With PET-OMat-S (machine-learned potential), we obtain for a neutral titanium-on-tantalum antisite in TiTaCo3Cu in No. 160 (24-atom cell, from the pure elements) a defect formation energy of -0.36 eV.
Calculations on CsCaI3 in R-3c with EV93 (remark: doubtful) yield a directionally averaged hole effective mass (harmonic mean) of 1.767 mₑ.
Calculations on V2Pd3 in No. 139 with r²SCAN+D3(BJ)-ATM yield a calculated VBM–CBM gap of 0.00 eV.
With r²SCAN+D3(BJ), we obtain for substitutional tin on the gallium site (site 3 of 4) in CdGa5Al5O16 in No. 8 (1 in 5) an energy of substitution of 3.16 eV.